First-principles data

MoReS2Se2 in P-6m2 by DFT (PBE) → magnetic moment per atom 0.08 μB per atom
cesium yttrium nickel fluoride CsYNiF6 in Imma by DFT (r2SCAN) → magnetic moment per atom 0.00 μB per atom